{"compound": "CGeSnTa", "space_group": "P3m1", "method": "SevenNet-l3i5 (machine-learned potential)", "formation enthalpy [eV/atom]": 0.60}
{"compound": "Al₂GaInP₄", "space_group": "Cm", "system": "-3% isotropic strain within the (001) plane", "method": "PET-OMat-S (machine-learned potential)", "volume per atom [Å^3/atom]": 21.3}